## hexagonal Ni<sub>2</sub>Si
vdW-DF-cx results
computed band gap: 0.00 eV
measured: Ni2Si (Pnma): band gap = 0 eV (metallic, no gap)